Computed values

Calculations on a two-dimensional crystal of As2Te3 with TPSS yield an EA of 4.0 eV.
With PBE, we obtain for a two-dimensional crystal of GeSnSe4 an EA of 5.6 eV.
With PBE, we obtain for a two-dimensional crystal of Sn3S4Se2 (isotropic in-plane strain of +0.5%) (remark: doubtful) an EA of 4.9 eV.
With PBE, we obtain for a two-dimensional crystal of InGaSe2 (uniaxial strain εyy = -0.8%, y in-plane and ⊥ shortest lattice vector) (remark: doubtful) an EA of 4.4 eV.
Calculations on a two-dimensional crystal of InTe (isotropic in-plane strain of +1%) with PBE yield an EA of 4.2 eV.
With PBE, we obtain for a two-dimensional crystal of Ga2TeSe (isotropic in-plane strain of +0.5%) (remark: doubtful) an EA of 4.4 eV.
With WC, we obtain for a two-dimensional crystal of ZrS2 an EA of 6.1 eV.
Calculations on a two-dimensional crystal of WS2 (uniaxially strained by +1.5% along a shortest lattice vector) with rSCAN yield an EA of 4.2 eV.
Calculations on a two-dimensional crystal of GaTe (isotropic in-plane strain of -1.2%) with HSE06@PBE yield an EA of 3.4 eV.
With PBE, we obtain for a two-dimensional crystal of WTe2 an EA of 3.6 eV.
With PBEsol, we obtain for a two-dimensional crystal of CrGaS2Cl2 (lattice parameters set to CrGaS2Br2 values) (remark: doubtful) an EA of 5.7 eV.
Calculations on a two-dimensional crystal of WMoS2Se2 with PBE yield an EA of 3.9 eV.
With PBEsol, we obtain for a two-dimensional crystal of In5GaTe4Se2 an EA of 3.9 eV.
Calculations on a two-dimensional crystal of TiSeTe with r2SCAN+SOC (remark: doubtful) yield an EA of 5.2 eV.
Calculations on a two-dimensional crystal of BiSbSTe2 (isotropic in-plane strain of +4.5%) with PBEsol (remark: doubtful) yield an EA of 5.1 eV.
With rSCAN, we obtain for a sheet of Zr2SnPtS8 an EA of 5.6 eV.
Calculations on a sheet of AuBr (+2% biaxial strain in its plane) with PBE yield an EA of 3.2 eV.
With r2SCAN+rVV10, we obtain for a two-dimensional crystal of VOBr (isotropic in-plane strain of +1.5%) an EA of 5.4 eV.
With HSE06@PBE, we obtain for a two-dimensional crystal of SnGeBi4Se4Te4 (remark: doubtful: the step to a band edge, which was taken from another method's bands, may not hold here) an EA of 4.6 eV.
With PBE, we obtain for a two-dimensional crystal of MoSSe (remark: doubtful) an EA of 3.6 eV.
Calculations on a two-dimensional crystal of BN with LDA yield an EA of 1.5 eV.
With PBE+D3(BJ), we obtain for a two-dimensional crystal of BiSbSe3 (remark: doubtful) an EA of 4.9 eV.
Calculations on a two-dimensional crystal of Sb2SeTe2 (isotropic in-plane strain of +1%) with PBE yield an EA of 4.6 eV.
Calculations on a two-dimensional crystal of AsSbSeTe2 with PBE yield an EA of 4.3 eV.
Calculations on a two-dimensional crystal of GaP with PW91 yield an EA of 4.4 eV.
With PW91, we obtain for a two-dimensional crystal of W2Se3S (isotropic in-plane strain of +2%) (remark: doubtful) an EA of 3.9 eV.
Calculations on a sheet of MoO3 with PBE+SOC yield an EA of 6.6 eV.
With RPBE, we obtain for a two-dimensional crystal of GeS an EA of 3.2 eV.
Calculations on a sheet of SnSe (+2.4% biaxial strain in its plane) with r2SCAN yield an EA of 3.3 eV.
With PW91, we obtain for a sheet of Mg2SiSe6S (-1.5% biaxial strain in its plane) (remark: doubtful: the cells may differ in a second way, such as a distortion that only some of them made, so their differences needn't come from the stated change) an EA of 5.1 eV.
With HSE06, we obtain for a two-dimensional crystal of Cu2WS4 (uniaxial strain of +4% in the sheet plane, transverse to the shortest primitive vector, no Poisson relaxation) an EA of 4.0 eV.
Calculations on a two-dimensional crystal of WMoS4 (isotropic in-plane strain of +1%) with PBE yield an EA of 4.3 eV.